crystal, space group, case, method, remark, result
clean hexagonal La₂O₃(0001), -, "surface O atom (bonded to 4 La; 0.8 Å below the adsorbate-free surface's top heavy atom) beside intact adsorbed HfCl4, θ = 0.83 nm⁻²", PBEsol ΔSCF on r2SCAN+rVV10 geometries, "its lab check passed, but had no case like this; a little less sure, as it converged slowly", binding energy Eb of the oxygen 1s level with respect to the vacuum level of the surface without adsorbates (calibrated to one measured line) 533.32 eV
wurtzite GaN, P63mc, "B on Ga's site next to Li on Ga's site, charge -2, C1 symmetry, local vibrational mode: the 3rd highest of 8 found about its light atoms, in a phonon gap", r²SCAN, "its lab check passed, but had no case like this; further local modes may be missing", change in harmonic wavenumber when the defect's boron-11 atom is replaced by boron-10 6.9 cm^-1
bixbyite indium sesquioxide, -, "(Zn_{In} + N_{O}) complex, charge -1, spin 1/2, on the In site with 6 O at a mean 2.19 Å, about C1 symmetry, nucleus: O with 1 Zn at 2.07 Å and 3 In at 2.18 to 2.24 Å, 2.92 Å from the atom with the most spin", HSE06, -, PAW-sphere p spin population of the atom 0.022 electrons
interstitially incorporated Zn in amorphous Ru₇₂B₂₈, -, "relaxed from the largest voids, site-averaged", r²SCAN, this method missed its lab check; a learned potential made the glass; some hops end in hardly any well; single hops understate the barrier to diffusion, minimum migration energy for one hop 1.45 eV
(101) surface of α-cristobalite SiO₂ with a single-silanol density of 4.9 nm⁻², -, "C atom (in C12H29HfN3; bonded to H, N and C) of the adsorbed product of the step O-Hf(NEt2)3* + H → O-Hf(NEt2)2(NEtCHMe)* + H2 (earlier: Hf(NEt2)4 binds at O-H and loses NEt2 as HNEt2), θ = 0.61 nm⁻²", r2SCAN ΔSCF on r2SCAN+rVV10 geometries, not checked against measurements; the product may have lower forms; about the mean of a spin-split line, "core-level C 1s binding-energy shift (relative to C bonded to 2 H, N and C in gaseous Hf(NEt2)4, a mean over 8 such atoms) -0.76 eV; initial-state part of the C 1s shift (relative to C bonded to 2 H, N and C in gaseous Hf(NEt2)4, a mean over 8 such atoms) 0.50 eV; final-state (screening) part of the C 1s shift (relative to C bonded to 2 H, N and C in gaseous Hf(NEt2)4, a mean over 8 such atoms) -1.26 eV"
P replacing Al at the coincidence heterointerface of Al₃Sc(111) and the N-terminated (0001) face of WC-prototype TaN, -, "substitutional at the most loosely packed Al site, 0.87 nm² per solute, 1:4 supercell matching, rotation 0°, in-plane strain in TaN of -1.6% and -1.6%", r²SCAN, "not checked against measurements; an idealized interface, with no sites tried inside the TaN", "bulk-to-segregation-site energy difference for the solute, substitutional in bulk Al₃Sc as reference (negative = exothermic segregation) -0.25 eV"
gas-phase oxidative addition NbCp(CO)3 + CH3CH2I → Nb(C2H5)CpI(CO)3, -, -, transition-state theory with Eckart tunneling on PBE0-D3(BJ)//ωB97X-D3(BJ), the same calculation in ωB97M-V missed its lab check on rates; may be far slower at low pressure; backside and radical paths weren't searched, log₁₀ of the rate coefficient in cm³ molecule⁻¹ s⁻¹ at 100 °C in the high-pressure limit -17.2; log₁₀ of the rate coefficient in cm³ molecule⁻¹ s⁻¹ at 200 °C in the high-pressure limit -16.9; log₁₀ of the rate coefficient in cm³ molecule⁻¹ s⁻¹ at 300 °C in the high-pressure limit -16.6; log₁₀ of the rate coefficient in cm³ molecule⁻¹ s⁻¹ at 400 °C in the high-pressure limit -16.4
pristine (101̄0)-oriented slab of wurtzite-phase ZnO, -, "C atom (in C5HF6O2; bonded to O and 2 C; one of 2 alike) of reacted hexafluoroacetylacetone (enol) (split into C5HF6O2 (on Zn) and H (on O)), θ = 0.75 nm⁻²", HSE06 ΔSCF on r2SCAN+rVV10 geometries, "its lab check passed, but had no case like this; other products may be lower; less sure, as electrons probably drifted into a level that the hole pulls down", binding energy Eb of the carbon 1s level with respect to the vacuum level of the surface without adsorbates (calibrated to one measured line) 292.79 eV